DFT results

Compound & Space group & Method & Atomic volume [Å³ per atom] \\
\hline
ScMnBe & Imma & DFT (r2SCAN) & 14.9 \\